DFT results

## Ta3TiC2Ge2 [P3m1]
PET-MAD-S 1.6 (machine-learned potential) results
remark: without LO-TO splitting
highest zone-center phonon: 575 cm⁻¹

## Sc6WO12 (scandium tungsten oxide) [R-3], (0001)-plane biaxial strain: -2.4%
hybrid DFT (HSE06) results
calculated band gap: 4.77 eV

## ordered Y4FeIn0.5Ga2.5 [I4/mmm]
DFT-PBEsol results
formation energy: -0.42 eV per atom

## Na2YBiO4 (sodium yttrium bismuth oxide) [P2/m]
DFT-PBEsol results
electron effective mass: 0.45 electron masses

## ordered Ga0.25Al0.75P0.5Sb0.5 [Amm2], -3% [001] uniaxial strain
r2SCAN+D3(BJ) results
volume: 24.0 Å³ per atom

## ordered Mg0.5Cd0.5Y3Sn2 [P4/mmm]
DFT-PBEsol results
density: 6.166 g/cm³
mean distance to the nearest neighbour: 3.207 Å
lattice constant a: 3.746 Å
lattice constant c: 21.97 Å
mean distance from the Sn site to its 8 nearest neighbours: 3.230 Å

## CoAu3C6N6 [P-31m]
hybrid DFT (HSE06) results
remark: doubtful: it includes the strain energy of another functional's geometry
formation energy: 0.37 eV per atom

## Cs2MgSnTe4 (cesium magnesium tin telluride) [I-42m]
r2SCAN-L results
formation energy: -0.91 eV per atom

## cubic GeTiO3
TM results
formation energy: -2.09 eV per atom

## coesite (silica) [C2/c], (010)-plane biaxial strain: +1.6%, cell clamped out of plane
Vashishta (force field) results
energy relative to the unstrained cell: 1.919 meV/atom
mean in-plane stress, positive in tension: 1.597 GPa

## ordered Cd0.375Zn0.625S0.5Se0.5 [P3m1]
DFT-PBEsol results
remark: without LO-TO splitting
highest zone-center phonon: 329 cm⁻¹

## W2RuNi intermetallic [P4/mmm]
DFT-PBEsol results
volume: 13.8 Å³ per atom

## CaTlInPbBr6 [R3]
PET-OMat-S (machine-learned potential) results
volume: 38.2 Å³ per atom

## AgCuInGaSe4 [I-4], +3% biaxial strain in the (100) plane
DFT (r2SCAN) results
volume: 25.2 Å³ per atom

## La3Pd2Ge4 (lanthanum palladium germanide) [C2/m]
MACE-MPA-0 (machine-learned potential) results
volume: 23.8 Å³ per atom

## IrNi3Si2 [P-6m2]
PET-OMat-S (machine-learned potential) results
remark: without LO-TO splitting
highest zone-center phonon: 429 cm⁻¹

## Sc3PtNi2 intermetallic [P4/mmm]
DFT (LDA) results
density of states within about 0.2 eV of the Fermi level: 0.597 states/eV per atom

## ordered GaTe0.5Se0.5 [P-6m2]
vdW-DF2 results
formation energy: -0.46 eV per atom

## InF3 (indium fluoride) [R-3c], lattice parameters set to IrF3 values
HSE06@PBE results
calculated smallest direct gap: 6.722 eV

## Sc2Ir3Sn2 intermetallic [R3m]
hybrid DFT (HSE06) results
formation energy: -0.95 eV per atom

## HfMnAuRh intermetallic [F-43m]
DFT-PBEsol results
largest spin moment on one atom: 3.762 μB

## ScGe2 [C2/m]
DFT (LDA) results
formation energy: -0.44 eV per atom

## Mo2NiCo [P4/mmm], on the lattice of Mo2RhCo
DFT (r2SCAN) results
density of states within about 0.2 eV of the Fermi level: 0.814 states/eV per atom
spin polarisation near the Fermi level: 16.02 %
shear modulus (Hill average): 92.30 GPa
Young's modulus (Hill average): 236.0 GPa
elastic constant C11: 241.1 GPa
elastic constant C12: 171.3 GPa

## NaAuS2 [Cmcm]
hybrid DFT (HSE06) results
formation energy: -0.48 eV per atom

## ZrTaSiSn [P3m1]
DFT (r2SCAN) results
density of states within about 0.4 eV of the Fermi level: 0.477 states/eV per atom

## AgZnAlSe3 (silver zinc aluminum selenide) [Cm], Cm chemical order, 71% hetero-pairs
DFT (r2SCAN) results
volume: 24.0 Å³ per atom

## Zr3Pt4As4 (zirconium platinum arsenide) [I-42m]
DFT (LDA) results
remark: doubtful: the gap is so narrow that the bands may be inverted
hole mass (harmonic mean over directions): 0.215 m_e

## Si2HCl5 [P21/c], at 1.5 GPa
r2SCAN+D3(BJ) results
hole mass (harmonic mean over directions): 2.349 m_e

## Ba3Mn2O3S4 [P6_3], lattice parameters set to Ba3V2O3S4 values
DFT (r2SCAN) results
magnetic moment: 0.50 μB per atom

## YAg2Al2 [I4/mmm]
hybrid DFT (HSE06) results
formation energy: -0.32 eV per atom

## Sn2Pt3S5Se5 [P3m1], at 8 GPa
rev-vdW-DF2 results
density of states within about 0.4 eV of the Fermi level: 0.220 states/eV per atom

## PtAuIn3 [P2/m]
SCAN results
calculated band gap: 0.00 eV